Computed values

At the Kwant, on bands from HSE06 with spin-orbit coupling level, LiSi2P3 (Cc) shows a peak tunnelling current density under forward bias of -1.82 log₁₀ of A/cm², a zero-bias specific tunnel resistance of -0.3 log₁₀ of Ω cm² and a tunneling current density at 0.3 V reverse bias of 2.2 log₁₀ of A/cm². At the Kwant, on bands from HSE06 with spin-orbit coupling level, SrSe3 (Pc, monoclinic) shows a peak tunnelling current density under forward bias of 1.74 log₁₀ of A/cm², a zero-bias specific tunnel resistance of -3.6 log₁₀ of Ω cm² and a tunneling current density at 0.3 V reverse bias of 4.9 log₁₀ of A/cm². According to Kwant, on bands from HSE06 with spin-orbit coupling, SnCs2O2 (P-1, triclinic) has a peak tunnelling current density under forward bias of -5.9 log₁₀ of A/cm², a zero-bias specific tunnel resistance of 3.8 log₁₀ of Ω cm² and a tunneling current density at 0.3 V reverse bias of -2.2 log₁₀ of A/cm². At the Kwant, on bands from HSE06 with spin-orbit coupling level, chalcopyrite MgGeP2 shows a peak tunnelling current density under forward bias of -5.5 log₁₀ of A/cm², a zero-bias specific tunnel resistance of 3.7 log₁₀ of Ω cm² and a tunneling current density at 0.3 V reverse bias of -2.74 log₁₀ of A/cm².